DFT results

When ordered Cd0.75Zn0.25S0.75Se0.25 (space group P3m1) is calculated with PET-OMAD-S+D3(BJ) (machine-learned potential), the average volume per atom is 23.4 Å³/atom. When ZrSi4C5 (space group I-4) (constrained to the TiSi4C5 lattice) is calculated with PBEsol, the lowest q = 0 optical phonon frequency ν_opt (minus sign if imaginary) is 230.1 1/cm. We ran PBEsol on Au3VS2Te2 (space group Cmm2) and found that its lowest q = 0 optical phonon frequency ν_opt (minus sign if imaginary) is 34.53 1/cm. We ran r2SCAN on GeTiO3 (space group R-3) (remark: doubtful) and found that its cell length c is 20.03 Å. We ran PBEsol on NaAgGa2Te4 (space group I-4) (remark: without LO-TO splitting) and found that its highest-frequency Γ mode without LO–TO splitting is 204 1/cm. We ran PBEsol on YZrP2 (space group R-3m) and found that its average volume per atom is 19.7 Å³/atom. When Ti6As (space group P-31m) is calculated with HSE06, the lowest q = 0 optical phonon frequency ν_opt (minus sign if imaginary) is 58.92 1/cm. We ran HISS+SOC on Sr3Be3Sb2AsH3 (space group R3) and found that its bulk modulus B is 56 GPa. We ran PBEsol on Pb3SnS3Se (space group R3m) and found that its average volume per atom is 25.8 Å³/atom. We ran SevenNet-0+D3(BJ) (machine-learned potential) on Rb2CaMgF6 (space group Fm-3m) (at 1.5 GPa) and found that its average volume per atom is 15.3 Å³/atom. When KRb2ScCl6 (space group R-3) is calculated with HSE06+BSE, the binding energy E_bind of the lowest momentum-direct exciton is 2.237 eV, the optical gap (lowest bright exciton) is 3.941 eV and the RI at 589 nm (incl. excitons) is 1.764. We ran r2SCAN on Ca3Zn (space group Pm-3m) (remark: doubtful) and found that its mean Fermi velocity ⟨v_F⟩ is 2.984 10⁵ m/s.